Task: estimate the r2SCAN meta-GGA result for CuInNiSn2 (P3m1) (fixed CuAuNiSn2 cell).
Answer: mean distance to the nearest neighbour 2.640 Å and mean distance from the In site to its 11 nearest neighbours 2.900 Å

Task: estimate the r2SCAN meta-GGA result for TlAlPAs (Pmm2) (on the lattice of InAlPAs).
Answer: mean distance to the nearest neighbour 2.471 Å and mean distance from the Tl site to its 4 nearest neighbours 2.583 Å

Task: estimate the r2SCAN meta-GGA result for PtPd4Ag3Au (Imm2) (under +3.38% shear between [001] and [100]).
Answer: mean distance to the nearest neighbour 2.769 Å, shortest distance from Ag to its first shell of neighbours 2.770 Å and longest distance from Ag to its first shell of neighbours 2.907 Å

Q: What does HSE06 hybrid DFT give for beta-Zn2V2O7 (under +5.4% shear between [010] and [100])?
A: The mean distance to the nearest neighbour is 1.744 Å, the shortest distance from O to its first shell of neighbours is 1.656 Å and the longest distance from O to its first shell of neighbours is 1.739 Å.

Task: estimate the DFT (PBEsol) result for Nb2Fe3Ni (R-3m) (magnetic moments in a 120° arrangement).
Answer: mean distance to the nearest neighbour 2.489 Å

Q: What does HSE06 hybrid DFT give for rock-salt YN (Fm-3m) ((111) in-plane biaxial strain of -1.5%, no out-of-plane cell relaxation)?
A: The mean distance to the nearest neighbour is 2.416 Å, the shortest distance from Y to its first shell of neighbours is 2.416 Å and the longest distance from Y to its first shell of neighbours is 2.416 Å.

Q: What does r2SCAN meta-GGA give for orthorhombic Ti3Sn (under +3.38% shear between [100] and [010])?
A: The mean distance to the nearest neighbour is 2.813 Å, the shortest distance from Sn to its first shell of neighbours is 2.857 Å and the longest distance from Sn to its first shell of neighbours is 3.097 Å.

Q: What does HSE06 hybrid DFT give for InAl3As3P (Amm2) (under +1.5% shear between [100] and [001])?
A: The mean distance to the nearest neighbour is 2.455 Å, the shortest distance from In to its first shell of neighbours is 2.561 Å and the longest distance from In to its first shell of neighbours is 2.582 Å.

Q: What does r2SCAN meta-GGA give for Sn2Cd3S2Se3 (R3m) (fixed Sn2Ge3S2Se3 cell)?
A: The mean distance to the nearest neighbour is 2.799 Å and the mean distance from the Cd site to its 6 nearest neighbours is 2.852 Å.

Task: estimate the r2SCAN meta-GGA result for Zn2CdSe3 (Cmc21) (fixed Zn2CdS3 cell).
Answer: mean distance to the nearest neighbour 2.372 Å and mean distance from the Se site to its 4 nearest neighbours 2.407 Å

Q: What does r2SCAN meta-GGA give for Mg2Sc2Ti (I4/mmm) (under +0.75% shear between [001] and [110])?
A: The mean distance to the nearest neighbour is 3.045 Å, the shortest distance from Ti to its first shell of neighbours is 3.017 Å and the longest distance from Ti to its first shell of neighbours is 3.199 Å.

Task: estimate the r2SCAN+D3(BJ) result for WV3S4Se2Te2 (P3m1) (on the lattice of WMo3S4Se2Te2).
Answer: mean distance to the nearest neighbour 2.467 Å and mean distance from the V site to its 6 nearest neighbours 2.505 Å